trigonal Ge₄Si₅C₃ [P3m1] by r²SCAN -> computed band gap 0.00 eV
rhombohedral BaBiO3 [R-3], -2% uniaxial strain along [0001] by GGA-PBEsol -> energy relative to the unstrained cell 2.722 meV/atom, uniaxial stress, positive in tension -2.547 GPa
La4Co2ZnCd2 [Pm], -3% biaxial strain in the (001) plane by GGA-PBEsol -> volume 23.1 Å³/atom
ScTiMn2Cu8Ga4 [I4/mmm] by r²SCAN -> net magnetic moment 0.48 μB/atom
monoclinic Cu₂HgPbSe₂Te₂ [C2] by GGA-PBEsol -> volume 27.5 Å³/atom
rhombohedral ZnMn₂TiO₆ [R3], (0001) plane strained biaxially by +0.75% by HSE -> hole mass (harmonic mean over directions) 2.992 m_e, largest spin moment on one atom 4.331 μB, energy relative to the unstrained cell 1.403 meV/atom, mean in-plane stress, positive in tension 2.923 GPa
trigonal Pb₅CdSe₃Te₃ [P3m1], (112̄0) plane strained biaxially by -3% by HSE -> volume 29.9 Å³/atom
monoclinic Nb₈Ni₃Au [C2/m] by MACE-MPA-0 (machine-learned potential) -> volume 16.3 Å³/atom
rhombohedral ordered Hg₀.₂Zn₀.₈S₀.₄Te₀.₆ [R3m], (0001) plane strained biaxially by -1% by GGA-PBEsol -> energy relative to the unstrained cell 1.701 meV/atom, mean in-plane stress, positive in tension -0.992 GPa
orthorhombic SrPd₂AsP₃ [Imm2], (010) plane strained biaxially by -0.8% by GGA-PBEsol -> volume 19.6 Å³/atom
trigonal U₂PN₂ [P3̄m1] by OFR2 (remark: doubtful) -> formation energy -1.55 eV/atom
YIrAgAl5 [C2/m], +2% uniaxial strain along [010] by M11-L -> density of states within about 0.4 eV of the Fermi level 0.331 states/eV per atom
MgSc2SnN4 [Pmm2] by PET-MAD-S 1.6 (machine-learned potential) (remark: without LO-TO splitting) -> highest zone-center phonon frequency 649 cm-1
monoclinic ZrTaW₂C₄ [C2/m], at 1.5 GPa by r²SCAN -> computed band gap 0.00 eV
Hf₂TlC MAX phase, +3% axial strain in the [0001] direction by r²SCAN -> volume 18.0 Å³/atom
La2CoPt3Ge4 [P-4m2], spins alternating (100) planes by r²SCAN -> net magnetic moment 0.00 μB/atom